Li2TaSbO6 (R3) was studied in PW91, where its calculated largest energy gap near the Fermi level equals 3.201 eV and its calculated energy gap between occupied and unoccupied states equals 3.201 eV.
ordered Ge0.5Si2.5N4 (Pm, no. 6) was studied in HSE06@PBE, where its calculated largest energy gap near the Fermi level equals 5.439 eV and its calculated energy gap between occupied and unoccupied states equals 5.439 eV.
Within LDA, ordered WS1.25Se0.75 (Pm, no. 6) is found to have a calculated largest energy gap near the Fermi level of 0.752 eV and a calculated energy gap between occupied and unoccupied states of 0.752 eV.
Within MS2, an As_Si center (site 4 of 5) in GeSi5 (C2/m, no. 12) (doped with 3.33% arsenic) is found to have a calculated largest energy gap near the Fermi level of 0.579 eV and a calculated energy gap between occupied and unoccupied states of 0.000 eV.